[r2SCAN] amorphous InGaZnO4 of low density (5.53 g/cm³), O atom (bonded to 2 In and 1 Ga; 2.54 Å from the defect) at an O vacancy holding one H (charge +1; as H on metal; the missing O was bonded to 1 In, 1 Ga and 1 Zn; nearest metals Ga at 1.7 Å, Zn at 2.0 Å, In at 2.3 Å, Ga at 2.8 Å and Ga at 3.3 Å) (remark: not checked against measurements; a learned potential made the glass; includes a lasting rearrangement of the glass; without the cell's charged background, about 0.2 eV higher per unit of positive charge; with the core hole its sign may differ): initial-state O 1s core-level binding energy shift relative to the O average in the defect-free film = 0.96 eV, initial-state chemical shift of the O 1s XPS binding energy from the same atom's defect-free value = 0.46 eV